DFT results

We ran HSE12 on MgScHf (P3m1) and found that its computed band gap is 0.00 eV.
We ran HSE06 on NbMoNiAl (F-43m, cubic) and found that its computed band gap is 0.00 eV.
When Rb2H2Se (C2/c) (on the lattice of Rb2H2Te) is calculated with GGA-PBEsol, the computed band gap is 2.67 eV.
We ran HSE06 on PdAuIn (Imma, orthorhombic) (fixed NiAuIn cell) and found that its computed band gap is 0.00 eV.